## Ca/F co-substituted anatase TiO₂ with 1 Ca on the Ti sublattice and 2 F on the O sublattice per 16 f.u., most stable configuration found, cell and ions fully relaxed, P4̄m2 symmetry
r2SCAN+rVV10 results
remark: not checked against measurements
effective coordination number (ECoN) of Ca: 6
largest calcium shift from the ideal position: 0.00 Å
largest oxygen shift from the ideal position: 0.42 Å
largest fluorine shift from the ideal position: 0.67 Å

## Si, Hᵢ-S_Si pair, spin magnetic moments of 0 and 1 μB in charge states +1 and 0, respectively
HISS results
remark: depends on the cell's size; this method missed its lab check
(+1/0) CTL above the VBM: 1.39 eV
(+1/0) CTL below the CBM: 0.03 eV

## α-cristobalite SiO₂(101) slab with single (Q3) silanols at a coverage of 4.9 nm⁻², O atom (in C4H15HfN2O3Si; bonded to Si and Hf; accepting an H bond from O) of the adsorbed product of the step Hf-O-H* + SiH(NMe2)3 → Hf-O-SiH(NMe2)2* + HNMe2 (earlier: HfCl4 binds at O-H and loses Cl as HCl, then H2O replaces the grafted group's Cl with OH, releasing HCl (three times)), surface coverage 0.61 nm⁻²
PBEsol ΔSCF on r2SCAN+rVV10 geometries results
remark: its lab check passed, but had no case like this; the product may have lower forms
O 1s XPS peak position on a binding-energy scale zeroed at the adsorbate-free surface's vacuum level and calibrated with one measured line: 536.85 eV
O 1s BE shift from the substrate signal: -1.10 eV

## bare Ru(0001), reaction Hf(MeCp)2Me(OMe) → Hf(MeCp)2(OMe)* + Me* (Hf(MeCp)2Me(OMe) = methoxo(methyl)bis(methylcyclopentadienyl)hafnium) at a full inhibitor layer of butanethiol (bound by BuSH → C4H9S* + ½ H2; 5.7 per nm²), 1.57 nm² cell, gas at 10 Pa
transition-state theory on r2SCAN+rVV10 results
remark: not checked against measurements; a surface atom is drawn up, over an unknown barrier; from a constrained structure, not a true saddle; the final products' energy is unknown; the inhibitors move aside, over an unknown barrier; with estimated vibrations
common logarithm of the net per-site reaction rate in s⁻¹ at 150 °C, competition from other reactions ignored: -74.6
common logarithm of the net per-site reaction rate in s⁻¹ at 250 °C, competition from other reactions ignored: -61.2
common logarithm of the net per-site reaction rate in s⁻¹ at 350 °C, competition from other reactions ignored: -52.1

## hydroxylated monoclinic HfO₂(1̄11) with 2.3 terminal and 2.3 bridging OH/nm², reaction O-H* + Hf(OMe)4 → O-Hf(OMe)3* + MeOH (first ligand exchange), surface supercell of 1.31 nm²
r2SCAN+rVV10 results
Bader charge of reacting H (TS): 0.64 e
Bader charge of reacting Hf (TS): 2.72 e

## dissociative electron attachment to gas-phase TaCl₅(CO) producing TaCl₅⁻ and CO
ωB97M-V//ωB97X-D3(BJ) results
remark: not checked against measurements; far from the other functionals
E_th (thermochemical, 0 K): -2.37 eV

## La_i in amorphous Si₂N₂O, +1 charge state, average over supercells
PBEsol on r2SCAN geometries results
remark: not checked against measurements; a learned potential made the glass; the guest binds to a flaw of the glass in some cells; a lower path may be missing
migration barrier over 10 Å from the lowest-energy site: 5.85 eV

## reaction Cu(CH₃N(CH₃)CH₂C(CH₃)O)* → Cu* + CH₃N(CH₃)CH₂C(CH₃)O* on Al-terminated θ-CuAl₂(001)
rev-vdW-DF2 results
remark: this method puts whole depositions too far uphill; the surface itself rearranges
surface reaction energy ΔE, each adsorbate in its own cell: -0.34 eV

## reaction Ti(CH3CH(CH3)O)2* → Ti(CH3CH(CH3)O)(CH3C(CH3)O)* + H* on N/Ti-terminated TiN(100)
r2SCAN+rVV10//rev-vdW-DF2 results
remark: the same calculation in rev-vdW-DF2 missed its lab check; the barrier may be too low, as DFT didn't follow the whole path; the top lies below the separated reactants or products
forward activation barrier from the adsorbed reactant: 0.79 eV

## Ta₃AlC₂ MAX phase
r²SCAN results
remark: not checked against measurements
PDOS_Ta-p(E_F)/ΣPDOS(E_F): 1 %
Ta d contribution to the projected density of states at the Fermi level: 86 %
PDOS_Al-p(E_F)/ΣPDOS(E_F): 5 %
Al d contribution to the projected density of states at the Fermi level: 1 %
PDOS_C-p(E_F)/ΣPDOS(E_F): 7 %

## V_N near the interfaces of Si₃N₄ on polar-terminated GaN, 1.5 Å into the amorphous Si3N4 from interface 1, the Ga face, (0001), of GaN against Si3N4, total charge +1, reaction: the N vacancy + H2 → 2 H on its cations
HISS + transition-state theory with a kT/h prefactor results
remark: one path at one site in one model; the bonds that change differ from those named; not checked against measurements
log10 k_f (k_f in s⁻¹, ZPE-corrected) at 125 °C: 5.1
log10 k_f (k_f in s⁻¹, ZPE-corrected) at 400 °C: 8.5
log10 of the backward rate constant in s⁻¹, including ZPE correction, at 125 °C: 0.6
log10 of the backward rate constant in s⁻¹, including ZPE correction, at 400 °C: 5.8

## gas-phase dissociative electron attachment e⁻ + BMe2(NHtBu) → BMe(NHtBu)⁻ + CH3
r2SCAN-D4//ωB97X-D3(BJ) results
remark: not checked against measurements
E_th (thermochemical, 0 K): 4.01 eV